Computed values

Within r²SCAN+rVV10, the (110) surface of Rb2CdSnTe4 (I-42m) (remark: about 2.1 eV more on a face of like energy) is found to have a semilocal EA of 2.27 eV and a semilocal IP of 3.33 eV.
Within r²SCAN+rVV10, a (001)-oriented surface of Sc2Ti3O9 (C2/m) (remark: a learned potential puts a cut that couldn't be used 0.42 J/m² lower; the crystal distorts in a learned potential) is found to have a semilocal EA of 5.55 eV and a semilocal IP of 7.41 eV.
Within r²SCAN+rVV10, the (001) surface of Tl2ZnF4 (I4/mmm) is found to have a semilocal EA of 2.31 eV and a semilocal IP of 6.18 eV.
A (10-1)-oriented surface of Sr3Ga3N5 (P-1) was studied in r²SCAN+rVV10 (remark: about 0.5 eV more on a face of like energy), where its semilocal EA equals 0.88 eV and its semilocal IP equals 2.77 eV.
The (110) surface of InGa3Sb4 (P-43m) was studied in r²SCAN+rVV10, where its semilocal EA equals 4.26 eV and its semilocal IP equals 4.62 eV.
Within r²SCAN+rVV10, a (001)-oriented surface of SnSe3 (P21/m) (remark: from the mean of two faces 0.5 eV apart; the crystal distorts in a learned potential) is found to have a semilocal EA of 4.50 eV and a semilocal IP of 4.65 eV.
Within r²SCAN+rVV10, a (10-12)-oriented surface of Mg2ZnO3 (P-3m1) is found to have a semilocal EA of 1.40 eV and a semilocal IP of 5.32 eV.
Within r²SCAN+U+rVV10, a (001)-oriented surface of Cs2NiO2 (I4/mmm) (remark: about 1.0 eV more on a face of like energy) is found to have a semilocal EA of 0.82 eV and a semilocal IP of 3.58 eV.